Simulation summary

With r2SCAN+rVV10, we obtain for RbPbScCl$_6$ in P$\bar{3}$1c, no. 163 a ⟨q$_{Bader}$⟩(Rb) of 0.88 e, a ⟨q$_{Bader}$⟩(Pb) of 1.35 e, a ⟨q$_{Bader}$⟩(Sc) of 2.03 e and a ⟨q$_{Bader}$⟩(Cl) of -0.71 e.
Calculations on CaIr(BO$_3$)$_2$ in R$\bar{3}$, no. 148 with r²SCAN yield a splitting between the top valence band and the next same-spin band of 0.01 eV.
Calculations on Ca2Bi2Se5 in P-3m1 with r2SCAN shifted to the HSE06 gap + spin-orbit coupling yield a refractive index n (λ → ∞) of 3.33, an ε$_∞$ of 11.1, a RI at 589 nm of 3.72, a static electronic birefringence of 0.300, a double refraction for 589 nm light of 0.120 and an absorption threshold for vertical transitions at α = 1 μm⁻¹ of 0.84 eV.
Calculations on PdRhTe in P21/m with r²SCAN yield a mean atomic volume of 17.8 Å3/atom.
Calculations on Ti$_4$Mn$_3$Ru in Pmmm, no. 47 with r²SCAN yield an elastic tensor component C$_{11}$ of 229 GPa, an elastic tensor component C$_{12}$ of 47.9 GPa, an elastic tensor component C$_{13}$ of 34.7 GPa, an elastic tensor component C$_{22}$ of 211 GPa, an elastic tensor component C$_{23}$ of 83.6 GPa and an elastic tensor component C$_{33}$ of 211 GPa.
Calculations on Rb3LiSc2Cl9 in P-3m1 with r2SCAN+rVV10 yield a density of states at the Fermi level of 0.29 per eV per atom.
Calculations on Ni$_3$RhSi$_4$ in Pm, no. 6 with r²SCAN yield an average Bader volume per Ni atom of 12.1 Å^3, an average Bader volume per Rh atom of 16.8 Å^3 and an average Bader volume per Si atom of 11.6 Å^3.
Calculations on AgGeTe$_3$ in Cc, no. 9 with r2SCAN+rVV10 yield a formation energy from the elements of -0.05 eV/atom.
With r²SCAN, we obtain for Ti$_2$Nb$_4$Ga$_3$C$_3$ in C2/c, no. 15 an elastic tensor component C$_{44}$ of 129 GPa, an elastic tensor component C$_{55}$ of 130 GPa, an elastic tensor component C$_{66}$ of 98.1 GPa, an elastic tensor component C$_{15}$ of -0.5 GPa, an elastic tensor component C$_{25}$ of -0.5 GPa and an elastic tensor component C$_{35}$ of 0.1 GPa.
Calculations on Ca$_2$Pd$_6$Ge in C2/m, no. 12 with r²SCAN yield an elastic tensor component C$_{44}$ of 23.5 GPa, an elastic tensor component C$_{55}$ of 42.4 GPa, an elastic tensor component C$_{66}$ of 43.9 GPa, an elastic tensor component C$_{15}$ of 4.9 GPa, an elastic tensor component C$_{25}$ of -0.5 GPa and an elastic tensor component C$_{35}$ of 2.6 GPa.
Calculations on SrAu$_2$(SO$_4$)$_4$ in Fddd, no. 70 with HSE06 yield a calculated E$_{gap}$ of 3.50 eV.
Calculations on Sc4N2S3 in C2/m with r²SCAN yield a bulk-to-shear modulus ratio of 1.72, a longitudinal sound velocity of 7.41 km/s, a shear sound velocity of 4.24 km/s, a Debye-averaged speed of sound of 4.71 km/s, a Debye characteristic temperature of 541 K and a minimal lattice thermal conductivity (k$_{min}$) of 1.3 W/mK.
With r²SCAN, we obtain for Ca2Mg3Ir in P63/mmc an Ir 5d orbital occupancy per atom of 8.8 and a normalized first moment of the occupied Ir 5d projected density of states about E$_F$ of -1.86 eV.
With r²SCAN, we obtain for La$_5$In$_2$Sn in I4/mcm, no. 140 a B$_0$ of 42 GPa.
With r2SCAN+rVV10, we obtain for C$_{12}$H$_{10}$Cl$_2$N$_6$O$_8$ in P$\bar{1}$, no. 2 an electron DOS effective mass of 7.5 mₑ, a N$_C$ (300 K) of 5.1e+20 per cm³, a gap to the next-higher conduction band of 0.18 eV, an effective mass of a hole (m*$_h$) of 6.6 mₑ, a hole DOS mass m$_{dh}$ of 8.5 mₑ and a N$_V$ (300 K) of 6.2e+20 per cm³.
Calculations on SnSe in R3m, no. 160 with r2SCAN+rVV10 shifted to the HSE06 gap yield a calculated excess of the optical onset over the energy gap of 0.01 eV, an absorption threshold for vertical transitions at α = 10 μm⁻¹ of 0.58 eV, an α$_{dir}$(589 nm) of 78 per μm and a limiting efficiency of a 0.5-micrometre-thick solar cell based on the direct absorption spectrum of 1.2 %.